Computed values

| formula | case | functional | remark | ΔE_TS (vs. separated reactants) [eV] | activation energy from the adsorbed state [eV] | transition-state destabilization by the inhibitor (positive if raised), inhibited minus uninhibited surface at their respective best sites [eV] | E(adsorbed products) − E(separated reactants) [eV] | ΔE, separated reactants → separated products [eV] |
|---|---|---|---|---|---|---|---|---|
| methylated amorphous SiO2 (a model of SiOCH), with 2.8 Si-CH3 and 1.4 OH per nm² | reaction O-H* + MoCl5 → O-MoCl4* + HCl at a full inhibitor layer of (dimethylamino)trimethylsilane (bound by SiMe3(NMe2) + H* → SiC3H9* + C2H7N; 0.7 per nm²), 1.45 nm² cell | r²SCAN+rVV10 | not checked against measurements; one patch of a glass that a learned potential made; the slab may have a lower form | 1.60 | 2.15 | 1.75 | 0.71 | 0.96 |